DFT results

Within HSE06 on r2SCAN geometries, an O atom (bonded to 4 In; 2.49 Å from the defect) at an O vacancy (charge +2; the missing O was bonded to 3 In; nearest metals In at 2.2 Å, In at 2.4 Å, In at 2.6 Å, In at 3.0 Å and In at 3.4 Å) in In₂O₃ with an amorphous structure (remark: such values missed their lab check; a learned potential made the glass) is found to have a ¹⁷O QCC (C_Q) of 2.63 MHz. An O atom (bonded to 4 In; 2.88 Å from the defect) at an O vacancy holding one H (charge +1; as H on metal; the missing O was bonded to 3 In; nearest metals In at 2.0 Å, In at 2.3 Å, In at 2.4 Å, In at 3.1 Å and In at 3.2 Å) in amorphous In-Zn-O with In:Zn = 2:1 was studied in HSE06 on r2SCAN geometries (remark: such values missed their lab check; a learned potential made the glass; the structure isn't a minimum in HSE06), where its ¹⁷O QCC (C_Q) equals -2.85 MHz. An O atom (bonded to 1 Ga and 3 Zn; 3.08 Å from the defect) at an O vacancy with one H 2.5 Å away (charge -1; as H on metal; the missing O was bonded to 1 Ga and 2 Zn; the metals nearest to the vacant site are Ga at 1.6 Å, Zn at 1.7 Å, Zn at 2.2 Å, Ga at 2.9 Å and Ga at 3.3 Å) in amorphous Ga-Zn oxide (Ga:Zn = 1:1) was studied in HSE06 on r2SCAN geometries (remark: such values missed their lab check; a learned potential made the glass; metals trap two of the electrons), where its ¹⁷O QCC (C_Q) equals 1.95 MHz. An O atom (neighbours In at 2.17 Å (which has 6 O), In at 2.17 Å (6 O), In at 2.24 Å (6 O), In at 2.30 Å (5 O); 2.86 Å from the defect) at an O vacancy with one H 2.1 Å away (charge -1; as H on metal; the missing O was bonded to 3 In; the metals nearest to the vacant site are In at 1.7 Å, In at 1.8 Å, In at 2.2 Å, In at 3.6 Å and In at 3.9 Å) in amorphous In-Zn-O with In:Zn = 5:1 was studied in HSE06 on r2SCAN geometries (remark: such values missed their lab check; a learned potential made the glass; the structure isn't a minimum in HSE06; metals trap two of the electrons, and in HSE06 such forms are almost never as stable as charge +1), where its ¹⁷O QCC (C_Q) equals -3.07 MHz and its ηQ equals 0.58. Within r2SCAN, an O atom (bonded to 2 In and 2 Ga; 2.66 Å from the defect) at an O vacancy holding one H (charge +1; as H on metal; the missing O was bonded to 1 In and 2 Ga; nearest metals Ga at 2.0 Å, In at 2.1 Å, Ga at 3.0 Å, Ga at 3.1 Å and Ga at 3.6 Å) in amorphous In-Ga-O with In:Ga = 1:5 (remark: such values missed their lab check; a learned potential made the glass) is found to have a ¹⁷O QCC (C_Q) of -4.71 MHz and a ηQ of 0.36. Within r2SCAN, an O atom (bonded to 1 In, 2 Ga and 1 Zn; to 1 In, 1 Ga and 2 Zn without the defect; 3.98 Å from the defect) at an O vacancy (charge +2; the missing O was bonded to 2 In and 1 Ga; nearest metals In at 2.0 Å, Ga at 2.1 Å, Ga at 2.5 Å, In at 2.7 Å and Ga at 3.3 Å) in amorphous InGaZnO4 (cooled at 3 K/ps) (remark: such values missed their lab check; a learned potential made the glass) is found to have a ¹⁷O QCC (C_Q) of 2.93 MHz and a ηQ of 0.82. An O atom (bonded to 1 In and 2 Ga at 1.82 to 2.03 Å) in amorphous mixed oxide of indium, gallium and zinc in the atomic proportions 1:4:1 (quenched sample no. 3, free of defects) was studied in r2SCAN (remark: such values missed their lab check; a learned potential made the glass), where its ¹⁷O QCC (C_Q) equals 5.28 MHz and its ηQ equals 0.30. Within HSE06 on r2SCAN geometries, an O atom (bonded to 2 In and 2 Zn; 2.02 Å from the defect) at interstitial H (charge +1; as a hydroxyl; nearest metals Zn at 2.4 Å, Zn at 2.5 Å, Zn at 2.5 Å, Zn at 2.7 Å and In at 3.2 Å) in amorphous mixed oxide of indium, gallium and zinc in the atomic proportions 1:1:4 (remark: such values missed their lab check; a learned potential made the glass) is found to have a ¹⁷O QCC (C_Q) of 2.94 MHz. Within HSE06 on r2SCAN geometries, an O atom (bonded to 4 Zn; 2.50 Å from the defect) at interstitial H (charge -1; as H on metal; nearest metals Zn at 1.6 Å, Zn at 1.7 Å, Zn at 2.8 Å, Zn at 2.8 Å and Ga at 2.9 Å) in amorphous In-Ga-Zn oxide (In:Ga:Zn = 1:3:6) (remark: such values missed their lab check; a learned potential made the glass; usually not the lowest form at this charge; includes a lasting rearrangement of the glass; the sign means little, as η is near 1) is found to have a ¹⁷O QCC (C_Q) of -1.84 MHz. An O atom (of a hydroxyl; neighbours In at 2.01 Å (which has 5 O), In at 2.16 Å (6 O), In at 2.49 Å (5 O); H at 1.043 Å; 1.04 Å from the defect) at interstitial H (charge +1; as a hydroxyl; nearest metals In at 2.5 Å, In at 2.6 Å, In at 2.6 Å, In at 2.7 Å and In at 3.2 Å) in amorphous mixed oxide of indium, gallium and zinc in the atomic proportions 10:1:1 was studied in LAK on r2SCAN geometries (remark: such values missed their lab check; a learned potential made the glass; the sign means little, as η is near 1), where its ¹⁷O QCC (C_Q) equals -3.58 MHz and its ηQ equals 0.80. Within r2SCAN, an O atom (bonded to 1 In and 3 Zn; 3.87 Å from the defect) at interstitial H (charge -1; as a hydroxyl; nearest metals Zn at 2.4 Å, Zn at 2.4 Å, In at 2.6 Å, In at 2.7 Å and Zn at 2.7 Å) in amorphous In-Zn-O with In:Zn = 1:2 (remark: such values missed their lab check; a learned potential made the glass; it may ionize in a larger cell; metals trap two of the electrons, and in HSE06 such forms are almost never as stable as charge +1; includes a lasting rearrangement of the glass) is found to have a ¹⁷O QCC (C_Q) of -3.98 MHz and a ηQ of 0.49. Within r2SCAN, an O atom (bonded to 4 Ga; 3.04 Å from the defect) at an O vacancy holding one H (charge -1; as H on metal; the missing O was bonded to 2 Ga and 1 Zn; nearest metals Ga at 1.4 Å, Ga at 1.8 Å, Zn at 2.8 Å, Ga at 3.2 Å and Ga at 3.3 Å) in amorphous Ga-Zn oxide (Ga:Zn = 5:1) (remark: such values missed their lab check; a learned potential made the glass; metals trap two of the electrons) is found to have a ¹⁷O QCC (C_Q) of 2.39 MHz and a ηQ of 0.49.